ordered AuInTe1.5Se0.5 (P1) | DFT-HSE06 (remark: doubtful: it includes the strain energy of another functional's geometry) | excess enthalpy over a mechanical mixture of P1 AuInTe2 and P1 AuInSe2 12.42 meV atom⁻¹